V3AlC2 (P63/mmc) by r²SCAN -> wavenumber shift per unit pressure of the highest-lying mode 2.7 cm-1/GPa, Grueneisen coefficient of the highest-lying vibrational mode 0.81, minimum of −∂ln ωi/∂ln V over modes with ωi ≥ 50 cm-1 0.81, B 210 GPa
TlBa2NbO6 (I4/m) by r²SCAN (remark: without LO-TO splitting) -> top zone-centre optical mode 768 cm⁻¹
indium sulfide In4S3 (No. 58) by r2SCAN+rVV10 -> In root mean square displacement (1D RMSD) at 0 K 0.047 angstrom, S root mean square displacement (1D RMSD) at 0 K 0.056 angstrom
lead diformate (No. 19) by r2SCAN and r2SCAN+rVV10 -> largest component of the Pockels tensor 1.26 pm/V, largest product of the cubed refractive index and the Pockels coefficient 7.82 pm/V, highest n³r normalized by the relative permittivity in the field direction 0.57 pm/V
TbVO4 (I41/amd), electrons by r2SCAN + spin-orbit coupling -> max. power factor/τ (T = 300 K) 4.4 ×10¹⁰ W/(m K² s), max. power factor/τ (T = 600 K) 12 ×10¹⁰ W/(m K² s), max. power factor/τ (T = 900 K) 20 ×10¹⁰ W/(m K² s)
W(PO4)F (No. 15) by r2SCAN+U and HSE06 -> high-frequency dielectric constant 3.14, ionic dielectric constant ε_ion 4.34, optical refractive index 1.77, birefringence Δn 0.079, below-gap reflectance 0.078, αel 9.37 Å³ per formula unit
kröhnkite-type Na2Fe(SO4)2·2H2O by r2SCAN+U and HSE06 -> frequency of the strongest IR mode 3345 cm⁻¹, maximum IR mode intensity 4132 km/mol, ΣI_IR 15687 km/mol, highest polar LO phonon frequency 3427 cm⁻¹
barium cerium nitride BaCeN2 (No. 194) by r²SCAN -> V/N 18.4 A^3/atom